Calculated properties

According to LDA, Co$_{4}$Ge$_{6}$Zr (001) (I$\bar{4}$2m, No. 121) (8.5 Å slab) has a near-Fermi-level density of states (DOS, window half-width ≈ 0.2 eV) of 0.537 states/eV per atom.
At the PBEsol level, the (001) surface of Mg5Pd6Sn (P2/m) (13.2 Å film) shows a near-Fermi-level density of states (DOS, window half-width ≈ 0.2 eV) of 0.402 states/eV per atom.
At the PBEsol level, SZn$_{2}$Zr$_{4}$ (100) (C2/m, No. 12) (13.3 Å slab) shows a near-Fermi-level density of states (DOS, window half-width ≈ 0.2 eV) of 1.126 states/eV per atom.
According to PBEsol, P$_{2}$RuSc$_{6}$ (10$\bar{1}$0) (P$\bar{6}$2m, No. 189) (6.2 Å slab) has a near-Fermi-level density of states (DOS, window half-width ≈ 0.2 eV) of 1.262 states/eV per atom.